{"formula": "tetragonal V2Pt3 intermetallic", "sg": "I4/mmm, no. 139", "case": "Pd replacing Pt (next to 8 Pt and 4 V), 1 in 15", "xc": "PBEsol", "ΔE_sub [eV]": 0.37}
{"formula": "yttrium aluminum oxide (Y4Al2O)", "case": "(100) surface slab, about 11 Å thick (on the ordered crystal's own axes), with Sc for the outermost Y", "xc": "r2SCAN", "density of states N(E) averaged over approximately EF ± 0.2 eV [states/eV per atom]": 0.787}
{"formula": "CuAgIrBr6", "sg": "R3", "xc": "LDA", "net magnetic moment μ [μB per atom]": 0.06}
{"formula": "tetragonal La2Pd4AuAl3 intermetallic", "sg": "P-4m2, no. 115", "case": "neutral Al antisite on the La site, 40-atom cell, from the pure elements", "xc": "HSE06", "remark": "doubtful: it includes the strain energy of another functional's geometry", "E_f [eV]": 2.31}
{"formula": "NaLiTa2S4", "sg": "P-3m1", "xc": "r2SCAN", "average electron effective mass [m_e]": 0.53}
{"formula": "orthorhombic Ag9Cu intermetallic", "sg": "Pmmm, no. 47", "case": "neutral B interstitial, 40-atom cell, Cu-rich", "xc": "N12", "remark": "doubtful: it includes the strain energy of another functional's geometry", "E_f [eV]": 1.50}
{"formula": "tetragonal NbW2Mo4 intermetallic", "sg": "I4mm, no. 107", "case": "(100) slab, 4.7 Å film", "xc": "PBEsol", "workfunction [eV]": 4.05}
{"formula": "monoclinic ZrSnS3Se", "sg": "Cm, no. 8", "case": "neutral Se antisite on the S site (site 1 of 3), 36-atom cell, from the pure elements", "xc": "LDA", "remark": "doubtful: it includes the strain energy of another functional's geometry", "E_f [eV]": 0.30}
{"formula": "tetragonal ZrTaIr6 intermetallic", "sg": "P4/mmm, no. 123", "case": "neutral Ir antisite on the Zr site, 32-atom cell, from the pure elements", "xc": "r2SCAN", "E_f [eV]": 4.31}
{"formula": "orthorhombic ordered PbSe0.75Te0.25", "sg": "Cmmm, no. 65", "case": "neutral Pb self-interstitial, 32-atom cell", "xc": "LC-ωPBE", "remark": "doubtful", "theoretical largest eigenvalue gap in the neighborhood of the Fermi level [eV]": 3.633}
{"formula": "hexagonal MgPtSn intermetallic", "sg": "P-62m, no. 189", "xc": "PET-OMat-S (machine-learned potential)", "atomic volume [A^3/atom]": 19.5}
{"formula": "rhombohedral calcium nickel oxide (Ca4NiO6)", "sg": "R-3c, no. 167", "xc": "PBEsol", "ΔHf [eV atom⁻¹]": -2.47}
{"formula": "monoclinic calcium yttrium hafnium phosphide (CaY2HfP4)", "sg": "P2/m, no. 10", "xc": "GAM", "density of states N(E) averaged over approximately EF ± 0.4 eV [states/eV per atom]": 0.153}
{"formula": "orthorhombic Sn2Pb2GeSTe4", "sg": "Imm2, no. 44", "xc": "r2SCAN", "ΔHf [eV atom⁻¹]": -0.34}
{"formula": "SnTeS4", "sg": "Pmn21", "case": "sheet, 4 layers", "xc": "rVV10", "cleavage energy Ecl [J m-2]": 0.38}
{"formula": "monoclinic lutetium aluminum gallium carbide (Lu2AlGaC2)", "sg": "Pm, no. 6", "xc": "r2SCAN", "density of states N(E) averaged over approximately EF ± 0.4 eV [states/eV per atom]": 0.108, "isotropic shear modulus μ (Hill approximation) [GPa]": 91.16, "VRH Young's modulus [GPa]": 216.3, "LuAlC–LuGaC mixing energy (Cmcm endmembers as reference) [meV atom⁻¹]": -5.208, "Poisson's ratio (Hill)": 0.186, "longitudinal wave velocity of the polycrystalline aggregate [km/s]": 5.239}
{"formula": "Zr6FeAs2", "sg": "P-62m", "case": "Pb substituting for As, 1 in 6", "xc": "MS1", "density of states N(E) averaged over approximately EF ± 0.4 eV [states/eV per atom]": 0.912}
{"formula": "monoclinic ordered Sn0.375Si0.625", "sg": "Pm, no. 6", "case": "neutral vacancy on the Si sublattice (site 5 of 5), 32-atom cell, Sn-rich", "xc": "rMS-RPBEl", "remark": "doubtful: it includes the strain energy of another functional's geometry", "E_f [eV]": 2.74}
{"formula": "trigonal Fe6Co5Ni intermetallic", "sg": "P-3m1, no. 164", "case": "(10-10) slab, 3.4 Å film", "xc": "PBEsol+DMFT", "largest screened d-shell local moment in the paramagnetic phase [Bohr magnetons]": 2.763, "largest instantaneous d-shell moment m_inst [Bohr magnetons]": 2.908}
{"formula": "orthorhombic nickel silicide (NiSi)", "sg": "Pmmn, no. 59", "case": "Zn replacing Si, 1 in 16", "xc": "r2SCAN+SOC", "density of states N(E) averaged over approximately EF ± 0.4 eV [states/eV per atom]": 0.216}
{"formula": "TaNb4Mn5", "sg": "P4/mmm", "case": "(101) surface, 5.9 Å film", "xc": "r2SCAN+SOC", "remark": "doubtful: it includes the strain energy of another functional's geometry", "surface energy per unit area [J m-2]": 3.43}
{"formula": "trigonal cobalt gallium germanide (Co2GaGe2)", "sg": "P-3m1, no. 164", "case": "(0001) slab, 4.7 Å film", "xc": "r2SCAN", "remark": "doubtful", "workfunction [eV]": 4.92}
{"formula": "chalcopyrite AgInSe2", "case": "As replacing In, 1 in 8", "xc": "PBEsol", "ΔE_sub [eV]": 1.89}
{"formula": "(11-20) AlB2-type CrB2 surface", "sg": "P6/mmm, no. 191", "case": "7.4 Å film", "xc": "PBEsol", "workfunction [eV]": 5.61, "experiment": "CrB2 (P6/mmm): work function 3.36 eV"}